tetragonal Bi2GaBaLi [I-4m2, no. 119], in the unit cell of LiBaAlBi2 | DFT-r2SCAN | mean nearest-neighbor separation: 3.033 Å | mean distance d_avg of the 8 nearest atoms from the Ga site: 3.024 Å